We ran DFT-PBE on the tantalum vanadium silicide TaVSi (Pnma) and found that its net spin moment is 0.00 μB/atom.
We ran WC on Mn4HgPb (P-6m2) (-2.4% biaxial strain in the (10-10) plane) and found that its net spin moment is 0.07 μB/atom.
We ran DFT-PBE on Mn₂STe (P3m1) (using the Cd₂STe cell parameters) and found that its net spin moment is 2.50 μB/atom.
When FeCoNi₂ intermetallic (F4̄3m) is calculated with optB88-vdW, the net spin moment is 1.36 μB/atom.
We ran DFT (LDA) on the manganese boride MnB₂ (P6/mmm) ((0001) biaxial strain, ε = -1.5%) and found that its net spin moment is 0.00 μB/atom. Experiment gives unstrained MnB2 (AlB2 type, P6/mmm) a saturation moment per atom of 0.0633 μB.
When the sodium lithium iron oxide NaLiFe₄O₆ (P3̄m1) is calculated with DFT (LDA), the net spin moment is 1.49 μB/atom.
When the lithium cobalt fluoride LiCoF₄ (P2₁/c) (+2% uniaxial strain parallel to [100]) is calculated with DFT-PBE (remark: not the ground state), the net spin moment is 0.67 μB/atom.
When PdNi₉Al₂ intermetallic (P4/mmm) ((001) biaxial strain, ε = -1%) is calculated with DFT (LDA) (remark: doubtful), the net spin moment is 0.20 μB/atom.
When the manganese mercury sulfide MnHg₂S₃ (I4̄m2) is calculated with DFT-HSE06, the net spin moment is 0.00 μB/atom.
We ran PBE+U on CdFeCoF6 (C2/c) and found that its net spin moment is 0.78 μB/atom.
When the vanadium chloride VCl₂ (C2/m) (-3% (001) biaxial strain, out-of-plane dimension fixed) is calculated with DFT (LDA), the net spin moment is 0.00 μB/atom.
When the manganese mercury fluoride MnHgF₄ (I4/mcm) is calculated with PBE+U, the net spin moment is 0.00 μB/atom.
We ran DFT-PBE on the tin vanadium selenide SnVSe₄ (Pc) and found that its net spin moment is 0.17 μB/atom.
We ran AM05 on the lithium nickel vanadium oxide LiNiVO₄ (Cmcm) and found that its net spin moment is 0.29 μB/atom.
When the manganese cobalt oxide Mn₃Co₉O₁₆ (P4̄m2) is calculated with PBE+U, the net spin moment is 0.07 μB/atom.
We ran DFT-PBEsol on the sodium lithium manganese oxide NaLiMn₃O₆ (C2) (+3% uniaxial strain parallel to [100]) and found that its net spin moment is 0.45 μB/atom.
When the lithium chromium manganese fluoride Li₆Cr₂MnF₁₈ (P3̄m1) is calculated with PBE+U, the net spin moment is 0.26 μB/atom.
We ran PBE+U on EuPt5Sn (R-3) and found that its net spin moment is 0.98 μB/atom.
We ran DFT-PBE on the strontium molybdenum chromium oxide Sr₂MoCrO₆ (P4/mmm) ((001) biaxial strain, ε = +1%) (remark: not the ground state) and found that its net spin moment is 0.21 μB/atom.
We ran AM05 on the titanium niobium vanadium oxide Ti₂NbVO₈ (Pmmm) and found that its net spin moment is 0.14 μB/atom.
We ran PBE+U on K2InFeF6 (Fm-3m) and found that its net spin moment is 0.00 μB/atom.
When the rhenium telluride ReTe₂ (P3̄m1) is calculated with DFT (LDA), the net spin moment is 0.32 μB/atom.
We ran DFT-PBE on the nickel gallium oxide NiGa₂O₄ (R3m) (+1.5% uniaxial strain parallel to [0001]) and found that its net spin moment is 0.00 μB/atom.
When Al₂MnAg intermetallic (P4/mmm) (using the Al₂MnCu cell parameters) is calculated with DFT-PBEsol, the net spin moment is 0.34 μB/atom.